First-principles data

formula & symmetry & case & method & remark & result \\
\hline
CuGe$_{4}$Ni$_{3}$Y$_{2}$ & P$\bar{4}$m2 & neutral germanium vacancy (site 2 of 3), periodic cell with 30 atoms & SOGGA11 & - & electronic density of states near the Fermi level (within about 0.4 eV) 0.529 states/eV per atom \\
Br$_{4}$CaSn & C2/m & neutral interstitial calcium, periodic cell with 36 atoms & HSE06 hybrid DFT & - & computed E$_{LUMO}$ − E$_{HOMO}$ 1.680 eV \\
Co$_{8}$Fe & I4/mmm & (100) surface, 11.1-Å-thick slab & DFT (PBEsol) & - & surface energy σ 2.97 J m⁻² \\
NbO$_{8}$TaY$_{2}$ & C2 & - & HSE06 hybrid DFT & - & theoretical density 6.573 g cm⁻³; average nearest-neighbor distance 1.951 angstrom; lattice constant a 6.989 angstrom; unit-cell edge length b 10.96 angstrom; c-axis length 5.054 angstrom; conventional unit cell angle β 130.8 degrees \\
MnGaGe & P4/nmm & V substituting for Mn, 1 in 8 & PBEsol+DMFT & - & largest lasting magnetic moment of any d shell in the paramagnetic regime 2.072 μB; largest instantaneous d-electron local moment 2.656 μB \\
beta-diplatinum silicide & - & substitutional chromium on the silicon site (site 1 of 2), 11.1% Cr doping & PBEsol+DMFT & - & largest lasting magnetic moment of any d shell in the paramagnetic regime 3.047 μB; largest instantaneous d-electron local moment 3.388 μB \\
Cu3Mo2O9 & P-1 & H substituting for O (site 3 of 9), 1 in 18 & r2SCAN meta-GGA & doubtful & computed widest gap in the density of states around E$_{F}$ 0.358 eV; computed E$_{LUMO}$ − E$_{HOMO}$ 0.273 eV \\
SrAsH & P21/m & - & DFT (PBEsol) & - & V/N 21.4 Å3/atom \\